Calculated properties

Calculations on the K-Au-Sn compound KAu4Sn2 (I4/mcm, no. 140) with PBE+D3(BJ) yield a density of states within about 0.4 eV of the Fermi energy of 0.350 states/eV per atom.
With PET-OMat-S (machine-learned potential), we obtain for the titanium monosilicide (010) surface (Cmmm, no. 65) (4.1 Å thick film) a surface energy σ of 1.03 J/m2.
Calculations on Ta4AsP3 (C2) with DFT (PBEsol) yield a mixing energy relative to TaAs and TaP in the I41md structure of 11.34 meV/atom.
Calculations on CsRbO2 (cesium rubidium oxide) (Imm2, no. 44) with HSE03 yield a computed electronic band gap of 3.01 eV.
Calculations on a (010)-oriented surface of Fe-Co compound Fe3Co2 (Fmmm, no. 69) (3.9 Å thick film) with DFT (PBEsol) yield a magnetic moment per atom of 2.29 μB per atom.
Calculations on Ge2SnN4 (Pm, no. 6) with revPBE yield a computed electronic band gap of 1.19 eV.
Calculations on a neutral Vac(N) center (site 3 of 4) in Ge3Si3N8 (C2, no. 5) (pure-element reservoirs, 28-atom supercell) with r2SCAN meta-GGA (remark: doubtful) yield an energy of formation of 4.65 eV.
With HSE06 hybrid DFT, we obtain for an O(F) center in calcium fluoride (I4/mmm, no. 139) (25% O doping, -2% biaxial strain in the (001) plane) a computed largest gap near EF of 5.995 eV, a computed HOMO-LUMO gap of 0.000 eV, a net spin magnetic moment per cell of 1 μ_B and a maximum atom-resolved spin moment of 0.759 μ_B. In experiments on undoped CaF2 (Fm-3m), the band gap is 12.0 eV (approximate value).
Calculations on a neutral Bi(Te) center (next to 3 Bi) in MnBi2Te4 (manganese bismuth telluride) (R-3m, no. 166) (pure-element reservoirs, 28-atom supercell) with DFT-LDA (remark: doubtful: it includes the strain energy of another functional's geometry) yield an energy of formation of 0.47 eV.
With revPBE, we obtain for a neutral Si(Mo) center in WMoSi4 (tungsten molybdenum silicide) (Cmmm, no. 65) (pure-element reservoirs, 36-atom supercell) (remark: doubtful: it includes the strain energy of another functional's geometry) an energy of formation of 5.18 eV.
Calculations on a neutral Vac(Ge) center in CaAl2CGe (P3m1, no. 156) (pure-element reservoirs, 30-atom supercell) with DFT-LDA (remark: doubtful: it includes the strain energy of another functional's geometry) yield an energy of formation of 1.57 eV.
With optB88-vdW, we obtain for an Au(Mg) center (next to 4 In and 8 Mg) in Mg-Ag-In compound Mg6AgIn (P4/mmm, no. 123) (site fraction 1/24) (remark: doubtful: it includes the strain energy of another functional's geometry) a substitution energy E_sub of -0.79 eV.
Calculations on a neutral Vac(As) center (next to 4 Ga) in InGaAs2 (indium gallium arsenide) (P3m1, no. 156) (32 atoms/cell) with DFT (PBEsol) yield a mean radial shift ⟨Δr⟩ of the defect's first neighbours (negative if inward) of -0.177 Å and a maximum atomic displacement in the host lattice of 0.654 Å.
Calculations on a (110)-oriented surface of HfPtSi (hafnium platinum silicide) (Pnma, no. 62) (5.0 Å thick film) with DFT (PBEsol) yield a surface energy σ of 2.24 J/m2.
Calculations on the (110) surface of InAlN2 (I-42d) (10.0 Å film) with r2SCAN meta-GGA (remark: doubtful: it includes the strain energy of another functional's geometry) yield a surface energy σ of 2.00 J/m2.
With MACE-MPA-0 (machine-learned potential), we obtain for the Fe-Ni compound Fe5Ni (R-3m, no. 166) a frequency of the lowest Γ-point optical mode (negative values denote imaginary frequencies) of 69.05 cm^-1.
With MACE-MPA-0 (machine-learned potential), we obtain for In4Ga2P3As3 (Cm, no. 8) a bulk modulus of 62 GPa.
With rev-vdW-DF2, we obtain for an In(Al) center in aluminum (3.7% In doping) a density of states within about 0.4 eV of the Fermi energy of 0.422 states/eV per atom.
With MS2, we obtain for the (001) surface of TiVSi4 (P2/c) (11.5 Å film) (remark: doubtful: it includes the strain energy of another functional's geometry) a surface energy σ of 2.06 J/m2.
With r2SCAN meta-GGA, we obtain for a neutral Vac(Ge) center in Ge2SnSiO8 (Immm, no. 71) (pure-element reservoirs, 36-atom supercell) (remark: doubtful: it includes the strain energy of another functional's geometry) an energy of formation of 11.96 eV.
Calculations on a Si(P) center (site 2 of 2) in Al2PSb (Ima2, no. 46) (site fraction 1/8) with DFT (PBE) yield an a-axis lattice constant of 8.240 Å, a cell length b of 8.350 Å, a unit-cell parameter c of 11.80 Å, a mean dopant–neighbour distance over the 4 closest atoms of 2.471 Å and a volumetric strain based on volume per atom of 0.518 %.
With DFT (PBEsol), we obtain for In2PAs (P3m1, no. 156) an average volume per atom of 26.8 Å^3/atom.
Calculations on a film, in (001) orientation, of iron (thickness ~7 Å, Ti replacing the outermost Fe atoms) with RPBE (remark: doubtful) yield a magnetic moment per atom of 1.10 μB per atom.
With DFT (PBE), we obtain for a neutral Li-on-In antisite in LiIn (Pm-3m) (32-atom cell) a density of states within about 0.4 eV of the Fermi energy of 0.330 states/eV per atom.